ωB97X-D3(BJ) gives the reactant complex of the gas-phase ligand exchange Ir(acac)(CO)2 + Al(C2H5)3 → Ir(C2H5)(CO)2 + Al(C2H5)2(acac) (singlet; acac: acetylacetonate) an entropy at 298 K and 1 bar relative to the separated reactants of -199.8 J/(mol K) and a total Hirshfeld charge on the first reactant's atoms of 0.34 e.

ωB97X-D3(BJ) predicts that the product complex of the gas-phase abstraction MoH2Cp2 + O → MoHCp2 + OH (triplet spin state) has an entropy at 298 K and 1 bar relative to the separated reactants of -88.9 J/(mol K), a Mo-O distance (additional bond between the two reactants) of 1.97 Å, a Mo-O Mayer bond order (additional bond between the two reactants) of 1.01, a total Hirshfeld charge on the first reactant's atoms of 0.41 e and a net spin population on the first reactant's atoms of 1.86.

ωB97X-D3(BJ) predicts that an intermediate of the gas-phase ligand exchange Pt(MeCp)(CH3)3 + AlH(CH3)2 → PtH(MeCp)(CH3)2 + Al(CH3)3 (singlet, both breaking and forming bonds present) has an entropy at 298 K and 1 bar relative to the separated reactants of -195.4 J/(mol K), a Pt-Al distance (additional bond between the two reactants) of 2.50 Å, a Pt-Al Mayer bond order (additional bond between the two reactants) of 0.35, a H-Al distance (additional bond between the two reactants) of 1.98 Å, a H-Al Mayer bond order (additional bond between the two reactants) of 0.16 and a total Hirshfeld charge on the first reactant's atoms of 0.10 e.

ωB97X-D3(BJ) gives an intermediate of the gas-phase reaction HfI4 + HOSiH2OSiH2OH → Hf(OSiH2OSiH2OH)I3 + HI (singlet, whose only reacting bonds are the old Hf-I and the old H-O and the new Hf-O and the new H-O; path: proton relay through the neighboring OH; second reactant: a molecular model of a pair of neighbouring silanols; surface modeled: silica) an entropy at 298 K and 1 bar relative to the separated reactants of -191.4 J/(mol K), a I-H distance (additional bond between the two reactants) of 2.29 Å, a I-H Mayer bond order (additional bond between the two reactants) of 0.27 and a total Hirshfeld charge on the first reactant's atoms of -0.21 e.

ωB97X-D3(BJ) gives the post-abstraction complex for TiCl4 + H → TiCl3 + HCl (gas phase) (spin doublet) an entropy at 298 K and 1 bar relative to the separated reactants of -63.7 J/(mol K), a total Hirshfeld charge on the first reactant's atoms of -0.16 e and a net spin population on the first reactant's atoms of 0.99.

ωB97X-D3(BJ) predicts that the pre-reaction complex for the gas-phase abstraction reaction TiF4 + SiH3 → TiF3 + SiH3F (spin doublet) has an entropy at 298 K and 1 bar relative to the separated reactants of -118.3 J/(mol K), a Ti-Si distance (additional bond between the two reactants) of 3.12 Å, a Ti-Si Mayer bond order (additional bond between the two reactants) of 0.25, a total Hirshfeld charge on the first reactant's atoms of -0.14 e and a net spin population on the first reactant's atoms of 0.24.

ωB97X-D3(BJ) predicts that the HfCl4···H2O2 precursor complex on the gas-phase protolysis pathway to Hf(OOH)Cl3 + HCl (spin singlet) has an entropy at 298 K and 1 bar relative to the separated reactants of -143.2 J/(mol K) and a total Hirshfeld charge on the first reactant's atoms of -0.16 e.

ωB97X-D3(BJ) gives the reactant complex of the gas-phase reaction Ru(cyclo[CHCHCHCHN])(EtCp) + Si(OH)(NH2)3 → Ru(cyclo[CHCHCHCHN])(OSi(NH2)3) + EtCpH (singlet; second reactant: a molecular model of a silanol on nitride; surface modeled: silicon nitride; EtCpH: 1-ethylcyclopentadiene) an entropy at 298 K and 1 bar relative to the separated reactants of -180.9 J/(mol K) and a total Hirshfeld charge on the first reactant's atoms of 0.08 e.

ωB97X-D3(BJ) predicts that an intermediate of the gas-phase ligand exchange Ru(Me-amd)2(CO)2 + BH3 → RuH(Me-amd)(CO)2 + BH2N(C(CH3)(NCH3))(CH3) (singlet, with both the old and the new bonds; Me-amd: N,N'-dimethylacetamidinate) has an entropy at 298 K and 1 bar relative to the separated reactants of -187.3 J/(mol K), a Ru-B distance (additional bond between the two reactants) of 2.49 Å, a Ru-B Mayer bond order (additional bond between the two reactants) of 0.28 and a total Hirshfeld charge on the first reactant's atoms of 0.28 e.

ωB97X-D3(BJ) gives the reactant complex of the gas-phase protolysis Ir(MeCp)(chd) + HCl → Ir(chd)Cl + MeCpH (singlet; MeCpH: 1-methylcyclopentadiene, chd: 1,3-cyclohexadiene) an entropy at 298 K and 1 bar relative to the separated reactants of -131.3 J/(mol K) and a total Hirshfeld charge on the first reactant's atoms of 0.06 e.

ωB97X-D3(BJ) gives the product complex for the gas-phase protonolysis reaction NbF5 + HI → NbF4I + HF (spin singlet) an entropy at 298 K and 1 bar relative to the separated reactants of -123.5 J/(mol K) and a total Hirshfeld charge on the first reactant's atoms of -0.04 e.

ωB97X-D3(BJ) predicts that the reactant complex of the gas-phase reaction Ru(C2H5)Cp(CO) + Si(OH)(OSiH3)3 → RuH(OSi(OSiH3)3)(C2H5)Cp(CO) (singlet; second reactant: a molecular model of a lone silanol; surface modeled: silica) has an entropy at 298 K and 1 bar relative to the separated reactants of -211.4 J/(mol K) and a total Hirshfeld charge on the first reactant's atoms of 0.15 e.

ωB97X-D3(BJ) gives the MoOF3···CH3F product complex formed by gas-phase abstraction from MoOF4 by CH3 (spin doublet) an entropy at 298 K and 1 bar relative to the separated reactants of -108.9 J/(mol K), a total Hirshfeld charge on the first reactant's atoms of -0.26 e and a net spin population on the first reactant's atoms of 1.00.

ωB97X-D3(BJ) gives the product complex of the gas-phase reaction HfCpCl3 + SiH(OSiH3)3 → HfHCpCl2 + SiCl(OSiH3)3 (singlet; second reactant: a molecular model of a hydride; surface modeled: silica) an entropy at 298 K and 1 bar relative to the separated reactants of -221.6 J/(mol K), a Hf-O distance (additional bond between the two reactants) of 2.30 Å, a Hf-O Mayer bond order (additional bond between the two reactants) of 0.29 and a total Hirshfeld charge on the first reactant's atoms of 0.03 e.

ωB97X-D3(BJ) predicts that the pre-reactive complex for gas-phase ligand exchange between Al(CH3)2Cl and AlI3 to form Al(CH3)ClI and Al(CH3)I2 (spin singlet) has an entropy at 298 K and 1 bar relative to the separated reactants of -174.3 J/(mol K), a Cl-Al distance (additional bond between the two reactants) of 2.24 Å, a Cl-Al Mayer bond order (additional bond between the two reactants) of 0.74 and a total Hirshfeld charge on the first reactant's atoms of 0.03 e.

ωB97X-D3(BJ) predicts that the reactant complex of the gas-phase ligand exchange Ru(C2H5)Cp(CO)2 + AlH3 → RuH(C2H5)(CO)2 + AlH2Cp (singlet) has an entropy at 298 K and 1 bar relative to the separated reactants of -156.0 J/(mol K), a Ru-Al distance (additional bond between the two reactants) of 2.83 Å, a Ru-Al Mayer bond order (additional bond between the two reactants) of 0.27 and a total Hirshfeld charge on the first reactant's atoms of 0.35 e.